Computed values

Crystal, Space group, System, experiment, Functional, Remark, Theoretical largest gap near EF [eV], Theoretical HOMO-LUMO energy gap ΔEHL [eV]
Ga2B4As3Sb3, #156, -, -, M06, -, 1.675, 1.675
Ag2HgSnS3Te, Cm, "neutral Sn vacancy, 32-atom cell", -, OFR2, -, 0.302, 0.302
In3Al4P6As, #8, "B replacing Al (BAl) (site 3 of 4), substituted fraction x = 1/12", -, LDA, -, 1.281, 1.281
Tl5HgNb2S8, #5, mid pair, -, LDA, -, 1.315, 1.315
InGa3Al4As8, #6, -, -, LDA, -, 0.625, 0.625
CdZnIn4O8, #12, "neutral In vacancy (VIn) (6-fold site), 28-site supercell", -, HLE16, -, 1.493, 0.000
rinneite FeNaK₃Cl₆, -, "Rb incorporated on the K sublattice, sublattice concentration 1/12", -, sX-LDA, "doubtful: the cells may differ in a second way, such as a distortion that only some of them made, so their differences needn't come from the stated change", 3.803, 3.803
2H-AlN, -, -, "band gap = 6.23 eV (wurtzite, direct)", HSE, -, 5.615, 5.615